DFT results

According to PBEsol, Ba3NiO4 in #139 (remark: doubtful) has an effective mass of electrons of 0.69 mₑ.
According to r2SCAN+D3(BJ)-ATM, Cs2CdSeS in #46 has an effective mass of electrons of 0.29 mₑ.
According to HLE16, Sn2TiS3Se3 in #156 has an effective mass of electrons of 0.49 mₑ.
At the rVV10 level, In2Ga2S3Se in #8 shows an effective mass of electrons of 0.11 mₑ.